With DFT (r2SCAN), we obtain for the Hf–Mg complex (Hf_{Al}–Mg_{Al}) in theta-alumina [C2/m] (lowest-energy structure taken separately for each charge) (remark: not checked against measurements) a relaxation volume (charge -1, Fermi level at the valence band top) of 16.9 Å³ and a relaxation volume (charge -1, Fermi level at the conduction band bottom) of 9.7 Å³. Calculations on the N–Ta complex (N_{O}–Ta_{Sn}) in rutile tin dioxide [P42/mnm] (lowest-energy structure taken separately for each charge) with hybrid DFT (HSE06) (remark: not checked against measurements) yield a relaxation volume (charge 0) of -0.1 Å³, a slope of the formation energy with tensile biaxial strain in the (001) plane (charge 0) of -8 meV/% and a slope of the formation energy with tensile strain under uniaxial stress along [100] (charge 0) of -2 meV/%. Calculations on the Cl–vacancy complex (Cl_{O}–v_{O}) in cuprous oxide [Pn-3m] (lowest-energy structure taken separately for each charge) with hybrid DFT (HSE06) (remark: not checked against measurements) yield a relaxation volume (charge +1, Fermi level at the valence band top) of 2.3 Å³, a relaxation volume (charge +1, Fermi level at the conduction band bottom) of 6.2 Å³, a slope of the formation energy with tensile biaxial strain in the (001) plane (charge +1, Fermi level at the valence band top, minimum over orientations) of -6 meV/%, a slope of the formation energy with tensile biaxial strain in the (001) plane (charge +1, Fermi level at the valence band top, maximum over orientations) of -3 meV/%, a slope of the formation energy with tensile strain under uniaxial stress along [110] (charge +1, Fermi level at the valence band top, minimum over orientations) of -7 meV/% and a slope of the formation energy with tensile strain under uniaxial stress along [110] (charge +1, Fermi level at the valence band top, maximum over orientations) of 3 meV/%. Calculations on interstitial Au in wurtzite BeO [P63mc] (in the lowest form on its migration path) with DFT (r2SCAN) (remark: a rival form or path lies close; not checked against measurements) yield a relaxation volume (charge +1, Fermi level at the valence band top) of 25.6 Å³ and a relaxation volume (charge +1, Fermi level at the conduction band bottom) of 33.5 Å³.